DFT results

wurtzite MgSe (P63mc) by r²SCAN with independent particles and HSE06's gap, at 589 nm → birefringence at 589 nm (if below the direct band gap) 0.021, refractive index n at 589 nm (below the direct band gap) 2.16
C₁₄Cl₂F₈ (No. 14) by HSE06 → calculated direct gap Eg^dir 2.33 eV
Ba6ZrO8 (Fm-3m) by DD-r²SCANH with spin-orbit coupling → excess of the smallest direct bandgap over the fundamental bandgap at the DD-r2SCANH level 0.00 eV
Sb₄S₃ (No. 62) by HSE06 → calculated direct gap Eg^dir 2.01 eV